Simulation summary

## GaMe3 adsorbed on Ru(0001), with a quarter layer of O in hcp hollows (2×2), intact molecule, surface coverage 0.99 nm^-2
r2SCAN+rVV10 results
remark: at best metastable, as a reacted form is lower in r2SCAN+rVV10
net Bader charge on the adsorbate: 0.08 e
work function change on adsorption: -0.19 eV

## N2O adsorbate on the clean (110) surface of molybdenum, intact molecule, surface coverage 0.89 nm^-2
r2SCAN+rVV10 results
remark: a lower site may have been missed; at best metastable, as a reacted form is lower in r2SCAN+rVV10
net Bader charge on the adsorbate: -1.76 e
work function change on adsorption: 0.18 eV